DFT results

HSE12s predicts that Y2ZrN3 (space group P-3m1) (at 12 GPa) (remark: without LO-TO splitting) has an ω_max(Γ) of 566 cm-1.